Calculated properties

HISS gives a neutral S vacancy in Cd2Hg2SSe3 (P3m1) (32-atom cell) a calculated largest gap near EF of 1.608 eV and a calculated energy separation between the highest filled and lowest empty states of 1.608 eV. PBEsol predicts that the tetragonal MgLa2N2 (101) surface (I4/mmm) (10.8 Å film) has an electron work function of 2.38 eV. r²SCAN predicts that Cu(Rh)^{0} (11-fold site) in orthorhombic CuRh2Sn2 (Pmma) (30-atom cell) has a near-Fermi-level density of states (DOS, window half-width ≈ 0.4 eV) of 0.409 states/eV per atom. r²SCAN predicts that Co(Pt) (site 4 of 4) in tetragonal ScFe2Pt9 (P4/mmm) (5.56% Co) (remark: not the ground state) has a near-Fermi-level density of states (DOS, window half-width ≈ 0.4 eV) of 0.611 states/eV per atom, a spin polarization near EF of -11.86 %, a net spin magnetic moment per cell of 21.61 μB and a largest atomic spin magnetic moment of 3.628 μB. PBEsol gives Co(Si)^{0} in orthorhombic Co4SiGe (Pmc21) (24-atom cell, from the pure elements) a ΔEf of 2.18 eV. HSE06 predicts that hexagonal Mg3Ru2PtSn3 (P-62m) (remark: doubtful: it includes the strain energy of another functional's geometry) has a heat of formation of -0.37 eV atom⁻¹. TM gives W(Hg) in zincblende mercury(II) selenide (F-43m) (1 in 16) (remark: doubtful: the moment doesn't fit the electron count, so bands are partly filled on this k-mesh) a net spin magnetic moment per cell of 1.042 μB and a largest atomic spin magnetic moment of 0.742 μB. r2SCAN+D3(BJ) gives the (110) surface of SrZrO3 (C2/c) (11.1 Å film) a surface energy γ of 1.85 J/m².